First-principles data

Task: estimate the DFT (r2SCAN) result for N substituting for C (site 2 of 2) in Hf5C3Sn2 in C2/m (1 in 9) (remark: doubtful: two programs disagree under PBEsol).
Answer: energy of substitution -1.28 eV

Q: What does r2SCAN+rVV10 give for a Cr-for-In substitution in chalcopyrite CuInS2 (1 in 8) (remark: doubtful: it includes the strain energy of another functional's geometry)?
A: The energy of substitution is 0.34 eV.